Simulation summary

We ran r2SCAN on the (001) surface of CrNiP (Pnma) (ending in Cr over P) and found that its surface energy is 1.88 J/m2.